DFT results

compound	symmetry	functional	remark	energy of mixing from WSe3 and MoSe3 in the P4/ncc structure [meV/atom]
MoWSe₆	P4cc	HSEsol	doubtful: it includes the strain energy of another functional's geometry	-1.360